DFT results

At the HSE06+D3 level, YFI2 [P63/mmc] shows a calculated smallest valence-to-conduction band gap at the same k-point of 3.614 eV.